First-principles data

Sn3Ge5SeTe7 (P1), Ga substituting for Ge (site 5 of 5), 1 in 10 by PBEsol => ΔE_sub -0.2 eV
Zr2RuGe2 (P4/mbm, No. 127), neutral interstitial H atom, vs. pure elements, 30 atoms/cell by PET-MAD-S 1.6 (machine-learned potential) => defect formation energy -0.5 eV
SrMgAu (Pnma, No. 62), (001) face, 4.5 Å thick by PBEsol => surface energy per unit area 0.6 J/m2
V2Cr3 (I4/mmm, No. 139), neutral Cr-on-vanadium antisite defect, cell size N_atoms = 25 by SCAN => N(E) within ~0.4 eV of EF 0.672 states/eV per atom